DFT results

| crystal | symmetry | system | functional | remark | result |
|---|---|---|---|---|---|
| gas-phase DI channel e⁻ + SbHF2 → 2e⁻ + SbHF⁺ + F | - | - | B2GP-PLYP-D3(BJ)//ωB97X-D3(BJ) | not checked against measurements | thermochemical threshold Eth(0 K) 13.25 eV |
| AlCl3 on the 2×1 reconstructed Si(100) surface terminated by one F per dimer atom | - | associative (non-dissociative) adsorption at 0.85 nm⁻² | rev-vdW-DF2//r²SCAN+rVV10 | not checked against measurements; counts from the monomer, though the vapour can be largely dimers; at best metastable, as a reacted form is lower in r2SCAN+rVV10 | adsorption energy, defined as E(adsorbate/surface) − E(surface) − E(free adsorbate) -0.86 eV |
| the gas-phase dissociation AlH(OH)2⁻ → Al(OH)2 + H⁻ | - | - | ωB97M-V//ωB97X-D3(BJ) | not checked against measurements; the ion is at best metastable | ΔE_diss(0 K) 2.81 eV |
| bare Mo(110) | - | C atom (in C2H6Si; bonded to 3 H and Si) of the adsorbed product of the step SiMe3* → SiMe2* + Me* (earlier: SiMe3(NMe2) dissociates at its bond to NMe2), coverage 0.89 per nm² | RPBE ΔSCF on r²SCAN+rVV10 geometries | its lab check passed, but had no case like this; the product may have lower forms | C 1s binding energy (referenced to the Fermi level, calibrated to one measured line) 283.99 eV |
| gas-phase ion-pair formation e⁻ + ZrCpH → ZrCp⁺ + H⁻ + e⁻ | - | - | r²SCAN-D4//ωB97X-D3(BJ) | not checked against measurements | thermochemical threshold Eth(0 K) 7.87 eV |
| amorphous InGaZnO4 (a-InGaZnO4) | - | O atom (neighbours Ga at 1.88 Å (which has 5 O), Zn at 2.08 Å (4 O), In at 2.12 Å (5 O), Zn at 2.44 Å (5 O)), pristine, quenched model 7 | HSE06 ΔSCF on r²SCAN geometries | not checked against measurements; a learned potential made the glass | O 1s BE shift vs. mean O BE of the defect-free film -0.37 eV |
| tetragonal MoSi2 | I4/mmm | Ga substitutional on Si | r²SCAN + defect scattering theory | not checked against measurements; only the initial slope, as a whole at.% may add far less; may not be converged with the cell's size | Tr(Δρ0)/(3c) (c → 0) 13.4 μΩ cm per at.%; residual resistivity increase per at.% of defects along [100], dilute limit 14.4 μΩ cm per at.%; c-axis residual resistivity per atomic percent in the dilute limit 11.4 μΩ cm per at.% |
| reaction W((CH3)3CN)2(N(CH3)2)2* + O* → W(CH3C(CH2)(CH3)N)((CH3)3CN)(N(CH3)2)2* + OH* on W(110) | - | - | r²SCAN+rVV10//rev-vdW-DF2 | the same calculation in rev-vdW-DF2 missed its lab check | activation barrier with respect to the separately adsorbed reactants 1.54 eV |